PBEsol at r2SCAN's lattice run on diamond cubic Si [Fd-3m], interstitial C next to interstitial H, charge 0, C1 symmetry, local vibrational mode: the 2nd highest of 7, a bend or wag of H across its bond to C finished: harmonic mode frequency ω (64-site supercell, Brillouin zone sampled at one point) = 1029 cm^-1
PBEsol run on α-cristobalite SiO2(101) with 4.9 single silanols per nm², band of the O-H stretch of hydrogen-bonded OH bonded to Mo (one mode per cell) at the reacting site after the step O-MoCl4* + H2O → O-MoCl3(OH)* + HCl (earlier: MoCl5 binds at O-H and loses Cl as HCl), 1.6 nm² cell (remark: such values missed their lab check in r2SCAN+rVV10; the product may have lower forms) finished: harmonic wavenumber = 2578 cm^-1